Calculated properties

Formula  Space group  Case  Method  Result  experiment
Ca3Ce2ZrN6  C2/m  at 300 K  DFT-r2SCAN  median free path (heat carriers) 43 nm; median speed (heat carriers) 3.8 km/s; median lifetime (heat carriers) 9.7 ps  -
monoclinic NbSe2Br2  C2/m, No. 12  -  r2SCAN+rVV10  rms displacement along one axis at 0 K (Nb) 0.035 Å; rms displacement along one axis at 0 K (Se) 0.045 Å; rms displacement along one axis at 0 K (Br) 0.045 Å  -
Lu2Si2O7  P21/c  -  DFT-r2SCAN  energy above hull 0.0 meV/atom; cohesive energy 6.93 eV/atom; density 6.30 g/cm³  Lu2Si2O7 (thortveitite type, monoclinic, C2/m): density = 6.23 g/cm³
monoclinic Ca4Ni3C5  C2/m, No. 12  -  HSE06 with spin–orbit coupling  undoped carriers of each sign (300 K) 5.1e+20 per cm³; undoped carriers of each sign (600 K) 5.6e+20 per cm³; undoped carriers of each sign (900 K) 6.2e+20 per cm³  -